Simulation summary

TiMoSi (space group Pnma), (001) slab, slab thickness = 4.0 Å / PBEsol+DMFT / largest lasting moment of a d shell in the paramagnet 0.143 μB / largest instantaneous moment of a d shell 1.803 μB / mass enhancement of the quasiparticles 1.143
La3Ni2N3P2 (space group I4/mmm), (100) slab, slab thickness = 3.8 Å / PBEsol+DMFT / largest lasting moment of a d shell in the paramagnet 0.038 μB / largest instantaneous moment of a d shell 0.720 μB / mass enhancement of the quasiparticles 1.024
FeCo3Ga2 (space group P-3m1) / PBEsol+DMFT / largest lasting moment of a d shell in the paramagnet 2.558 μB / largest instantaneous moment of a d shell 2.765 μB
Sc5Cu5O13 (space group P1) / PBEsol+DMFT / largest lasting moment of a d shell in the paramagnet 0.772 μB / largest instantaneous moment of a d shell 0.946 μB
Ta3Nb4 (space group I4/mmm) / PBEsol+DMFT / largest lasting moment of a d shell in the paramagnet 0.149 μB / largest instantaneous moment of a d shell 1.740 μB / mass enhancement of the quasiparticles 1.074
CoCu4, film, in (0001) orientation,, film thickness ~10 Å, {111}-oriented with respect to the parent cubic axes / PBEsol+DMFT / largest lasting moment of a d shell in the paramagnet 0.997 μB / largest instantaneous moment of a d shell 1.653 μB / mass enhancement of the quasiparticles 2.656
double perovskite Sr2CoNbO6 (space group Fm-3m), neutral antisite niobium on the cobalt sublattice, 40-atom supercell / PBEsol+DMFT / largest lasting moment of a d shell in the paramagnet 3.729 μB / largest instantaneous moment of a d shell 3.766 μB
FeCuPt3Pd4 (space group Fmm2) / PBEsol+DMFT / largest lasting moment of a d shell in the paramagnet 2.951 μB / largest instantaneous moment of a d shell 3.083 μB
NiSiO3 (space group C2/c), neutral oxygen vacancy (site 3 of 3), 40-atom supercell / PBEsol+DMFT / largest lasting moment of a d shell in the paramagnet 1.899 μB / largest instantaneous moment of a d shell 1.925 μB
Pt3Ir2Co (space group Cmmm) / PBEsol+DMFT / largest lasting moment of a d shell in the paramagnet 1.182 μB / largest instantaneous moment of a d shell 1.781 μB / mass enhancement of the quasiparticles 1.573
Li6FeCl8 (space group Fm-3m), chlorine-site bromine (6-fold site), 12.5% Br-doped / PBEsol+DMFT / largest lasting moment of a d shell in the paramagnet 3.870 μB / largest instantaneous moment of a d shell 3.887 μB
TiNb2Ge2 (space group P4/mbm), (100) slab, slab thickness = 6.7 Å / PBEsol+DMFT / largest lasting moment of a d shell in the paramagnet 0.281 μB / largest instantaneous moment of a d shell 1.815 μB / mass enhancement of the quasiparticles 1.177
AlB2-type TaB2 (space group P6/mmm), V substituting for Ta, 1 in 8 / PBEsol+DMFT / largest lasting moment of a d shell in the paramagnet 0.315 μB / largest instantaneous moment of a d shell 1.857 μB
Mn11Si5 (space group Pm-3m) / PBEsol+DMFT / largest lasting moment of a d shell in the paramagnet 2.263 μB / largest instantaneous moment of a d shell 2.720 μB
Nb4NiP (space group P4/mcc), neutral antisite phosphorus on the nickel sublattice, 24-atom supercell / PBEsol+DMFT / largest lasting moment of a d shell in the paramagnet 0.109 μB / largest instantaneous moment of a d shell 1.739 μB
FePdNi2N (space group P4/mmm) / PBEsol+DMFT / largest lasting moment of a d shell in the paramagnet 2.544 μB / largest instantaneous moment of a d shell 2.773 μB